Crystal  Space group  Case  Functional  Remark  Result
GeSi3  P-4m2  Cu_Ge, atomically ordered alloy  r2SCAN with HSE06 band edges  this method missed its lab check  maximum stable charge state, q_max 0.00 e
butanal adsorbed on bare TiN(100)  -  undissociated, 0.86 molecules/nm²  r2SCAN+rVV10  -  minimum C-Ti distance between adsorbate C and surface Ti 2.26 Å; minimum O-Ti distance between adsorbate O and surface Ti 1.83 Å; maximum adsorption-induced C–O bond length change 0.227 Å; largest C-C bond length change upon adsorption 0.021 Å; maximum adsorption-induced C–H bond length change 0.015 Å
α-alumina  -  Nb_Al  DD-RSH-CAM  less sure for a partly filled d or f shell; the host's gap may be too wide  double donor level (2+/+) above Ev 4.62 eV; double donor level (2+/+) below Ec 5.36 eV; donor level (+/0) above Ev 5.80 eV; donor level (+/0) below Ec 4.18 eV; acceptor level (0/−) above Ev 7.39 eV; acceptor level (0/−) below Ec 2.59 eV
pristine tungsten (100) surface  -  one impact of a neutral 8 eV He atom, incident along the normal, on a line that passes 0.19 Å from W 1.5 Å below the top and 0.21 Å from W 4.7 Å below the top, slab at 0 K, depths below the host's highest atom, negative above it  r2SCAN molecular dynamics  one trajectory, not a mean  slab kinetic energy at 22.7 fs 0.34 eV; slab kinetic energy at 27.7 fs 0.47 eV; slab kinetic energy at 31.8 fs 0.50 eV; slab kinetic energy at 35.5 fs 0.48 eV; slab kinetic energy at 42.5 fs 0.39 eV; slab kinetic energy at 46 fs 0.34 eV
gaseous HfPh(OMe)3  -  name: trimethoxo(phenyl)hafnium  PBE0-D3(BJ)//ωB97X-D3(BJ)  not checked against measurements  ionization energy without geometry relaxation 8.43 eV; adiabatic ionization potential with rearrangement of the cation 7.80 eV
gaseous Co(SiH3)(acac)  -  acac: acetylacetonate  ωB97M-V//ωB97X-D3(BJ)  -  ground-state multiplicity 4
Cl on S's site in free-standing monolayer WS2 (2H) under 4% biaxial tension  -  -  rev-vdW-DF2  a shallow level, mostly set by the cell's size; depends on the cell's size; such values missed their lab check  donor level (+/0) above Ev 0.59 eV; donor level (+/0) below Ec 0.41 eV; defect level ε(+1/0) with respect to the vacuum level -5.14 eV
elementary step CH2NH* + * → CHNH* + H* on Ru(0001)  -  -  r2SCAN+rVV10//rev-vdW-DF2  not checked against measurements  reaction energy for separately adsorbed reactants and products -0.57 eV
amorphous InGaZnO4 with a low mass density of 5.53 g cm⁻³  -  Zn atom (bonded to 4 O at 1.90 to 2.07 Å), defect-free, melt-quenched sample 6  HSE06 on r2SCAN geometries  such values missed their lab check; a learned potential made the glass  ⁶⁷Zn C_Q -27.8 MHz
amorphous SiO2 surface with an OH density of 4.1 nm⁻²  -  reaction O-[C3H9Si]* + WCl5 → O-WCl4* + [C3H9Si]Cl at a full inhibitor layer of (dimethylamino)trimethylsilane (bound by SiMe3(NMe2) + H* → SiC3H9* + C2H7N; 2.8 per nm²), less one molecule per cell,, slab cell with a surface area of 1.45 nm²  optB88-vdW//r2SCAN+rVV10  not checked against measurements; an unconfirmed saddle; one patch of a glass that a learned potential made; the slab has a lower form  ΔETS (vs. separated reactants) 0.72 eV; activation barrier relative to the adsorbed state 1.66 eV
Hf-substituted SnO2 (P42/mnm, Sn-site dopant fraction x = 4.17%, N_Hf = 1.1×10²¹ cm⁻³)  -  periodically repeated neutral dopants, lattice constants fixed at the undoped r2SCAN values, no SOC  HSE06 on r2SCAN geometries  this method missed its lab check  theoretical change in Eg with doping (host-like valence edge to host-like conduction edge) 0.155 eV
gaseous CClBrI⁻  -  singlet, anion of: bromochloroiodomethyl radical  ωB97X-D3(BJ)  -  d(C–Cl) 1.834 Å; d(C–Br) 2.029 Å; d(C–I) 2.243 Å; angle Br-C-Cl 104 °; angle Br-C-I 103 °; angle Cl-C-I 104 °